r2SCAN+rVV10 run on C22H28N2O4 (P-1) finished: stiffness coefficient c44 = 4.5 GPa, stiffness coefficient c55 = 13.3 GPa, stiffness coefficient c66 = 7.9 GPa, stiffness coefficient c14 = -1.8 GPa, stiffness coefficient c15 = 13.6 GPa, stiffness coefficient c16 = -5.0 GPa
r²SCAN run on YInTeO6 (P-31c) finished: stiffness coefficient c11 = 281 GPa, stiffness coefficient c12 = 135 GPa, stiffness coefficient c13 = 101 GPa, stiffness coefficient c33 = 165 GPa, stiffness coefficient c44 = 84.3 GPa, stiffness coefficient c15 = 16.7 GPa
r2SCAN+rVV10 run on Ba2NCl (R-3m) finished: stiffness coefficient c11 = 71.3 GPa, stiffness coefficient c12 = 31.7 GPa, stiffness coefficient c13 = 33.9 GPa, stiffness coefficient c33 = 85.3 GPa, stiffness coefficient c44 = 26.5 GPa, stiffness coefficient c14 = 9.6 GPa
r²SCAN run on NbCoB2 (Pnma) finished: stiffness coefficient c11 = 502 GPa, stiffness coefficient c12 = 176 GPa, stiffness coefficient c13 = 121 GPa, stiffness coefficient c22 = 502 GPa, stiffness coefficient c23 = 177 GPa, stiffness coefficient c33 = 540 GPa
r²SCAN run on Mg-Nb-Pt compound MgNbPt2 (P4/mmm) finished: stiffness coefficient c11 = 342 GPa, stiffness coefficient c12 = 74.1 GPa, stiffness coefficient c13 = 128 GPa, stiffness coefficient c33 = 248 GPa, stiffness coefficient c44 = 119 GPa, stiffness coefficient c66 = 68.8 GPa
r2SCAN+rVV10 run on IrF5 (C2/c) finished: stiffness coefficient c44 = 11.8 GPa, stiffness coefficient c55 = 25.8 GPa, stiffness coefficient c66 = 13.0 GPa, stiffness coefficient c15 = -8.2 GPa, stiffness coefficient c25 = -0.5 GPa, stiffness coefficient c35 = -27.8 GPa
r²SCAN run on Ca-Au-Al compound CaAuAl (Pnma) finished: stiffness coefficient c11 = 121 GPa, stiffness coefficient c12 = 37.1 GPa, stiffness coefficient c13 = 58.4 GPa, stiffness coefficient c22 = 133 GPa, stiffness coefficient c23 = 62.9 GPa, stiffness coefficient c33 = 100 GPa
r²SCAN run on calcium platinum boride (CaPt6B2) (P6/mmm) finished: stiffness coefficient c11 = 276 GPa, stiffness coefficient c12 = 135 GPa, stiffness coefficient c13 = 99.7 GPa, stiffness coefficient c33 = 420 GPa, stiffness coefficient c44 = 17.6 GPa
r²SCAN run on RbSm(CO3)2 (C2/c) finished: stiffness coefficient c11 = 103 GPa, stiffness coefficient c12 = 94.1 GPa, stiffness coefficient c13 = 28.0 GPa, stiffness coefficient c22 = 121 GPa, stiffness coefficient c23 = 17.6 GPa, stiffness coefficient c33 = 77.9 GPa
r²SCAN run on W-Pd-Au compound WPd6Au (P4/mmm) finished: stiffness coefficient c11 = 281 GPa, stiffness coefficient c12 = 164 GPa, stiffness coefficient c13 = 160 GPa, stiffness coefficient c33 = 268 GPa, stiffness coefficient c44 = 91.8 GPa, stiffness coefficient c66 = 104 GPa
r2SCAN+rVV10 run on silver mercury indium telluride (AgHg2InTe4) (I-42m) finished: stiffness coefficient c11 = 54.2 GPa, stiffness coefficient c12 = 38.6 GPa, stiffness coefficient c13 = 38.8 GPa, stiffness coefficient c33 = 53.7 GPa, stiffness coefficient c44 = 19.5 GPa, stiffness coefficient c66 = 19.4 GPa
r²SCAN run on Ho-Co-In compound HoCoIn5 (P4/mmm) finished: stiffness coefficient c11 = 139 GPa, stiffness coefficient c12 = 44.8 GPa, stiffness coefficient c13 = 50.3 GPa, stiffness coefficient c33 = 137 GPa, stiffness coefficient c44 = 35.5 GPa, stiffness coefficient c66 = 44.1 GPa
r²SCAN run on Ca-Zr-Rh compound CaZrRh2 (P4/mmm) finished: stiffness coefficient c11 = 190 GPa, stiffness coefficient c12 = 69.0 GPa, stiffness coefficient c13 = 83.4 GPa, stiffness coefficient c33 = 130 GPa, stiffness coefficient c44 = 39.4 GPa, stiffness coefficient c66 = 45.7 GPa
r²SCAN run on Y-Ru-Au compound Y3RuAu2 (P4/mmm) finished: stiffness coefficient c11 = 161 GPa, stiffness coefficient c12 = 71.2 GPa, stiffness coefficient c13 = 74.3 GPa, stiffness coefficient c33 = 153 GPa, stiffness coefficient c44 = 36.6 GPa, stiffness coefficient c66 = 35.8 GPa
r²SCAN run on Sr-Pd-Cu compound Sr2Pd5Cu5 (Pmmm) finished: stiffness coefficient c11 = 207 GPa, stiffness coefficient c12 = 79.2 GPa, stiffness coefficient c13 = 79.6 GPa, stiffness coefficient c22 = 171 GPa, stiffness coefficient c23 = 72.9 GPa, stiffness coefficient c33 = 167 GPa
r²SCAN run on La-Mg-Pd compound La2Mg3Pd2 (C2/m) finished: stiffness coefficient c44 = 42.4 GPa, stiffness coefficient c55 = 25.7 GPa, stiffness coefficient c66 = 22.9 GPa, stiffness coefficient c15 = 2.9 GPa, stiffness coefficient c25 = -3.1 GPa, stiffness coefficient c35 = 2.2 GPa